Calculated properties

Calculations on monoclinic LuS$_{2}$ (C2/m) with SCAN+rVV10 yield a mean electron mass of 0.41 electron masses. Calculations on HfGeO4 (I41/amd) with TASK yield a mean electron mass of 0.54 electron masses. Calculations on monoclinic Ac$_{2}$Li$_{6}$As$_{3}$P (Cm) with r2SCAN (remark: doubtful) yield a mean electron mass of 0.34 electron masses. With PBEsol, we obtain for Ca4AlGa3As4O4 (Cm) a mean electron mass of 0.30 electron masses. Calculations on InCrO3 (R-3) with r2SCAN yield a mean electron mass of 0.35 electron masses. With mBEEF, we obtain for trigonal LiCsTeCl$_{6}$ (P312) a mean electron mass of 1.88 electron masses. Calculations on a two-dimensional crystal of rhombohedral uranyl difluoride (R$\bar{3}$m) (1L) with HISS yield a mean electron mass of 4.87 electron masses. With r²SCAN+D3(BJ), we obtain for monoclinic MgCa$_{5}$Te$_{6}$ (C2/m) (remark: doubtful) a mean electron mass of 0.38 electron masses. Calculations on monoclinic CdMgSSe (Cm) with r²SCAN-L yield a mean electron mass of 0.20 electron masses. With r²SCAN+D3(BJ), we obtain for a freestanding sheet of Ga3TeSeS (Cm, #8) (1L nanosheet) a mean electron mass of 0.22 electron masses. With WC, we obtain for Cs4MgAsP (R3m) a mean electron mass of 0.26 electron masses. With PBEsol, we obtain for ZnSnP2 (Fdd2) a mean electron mass of 0.07 electron masses. With PBEsol, we obtain for monoclinic scandium pyrogermanate (P2$_{1}$/c) a mean electron mass of 0.59 electron masses. Calculations on orthorhombic TaSr$_{3}$N$_{3}$ (Cmcm) with PBEsol yield a mean electron mass of 0.73 electron masses. With HISS+SOC, we obtain for a two-dimensional crystal of monoclinic ZrTeS$_{4}$ (P2/m) (1L) (remark: doubtful) a mean electron mass of 0.24 electron masses. With r2SCAN, we obtain for monoclinic In$_{2}$Cs$_{2}$As$_{2}$O (C2/m) a mean electron mass of 0.19 electron masses.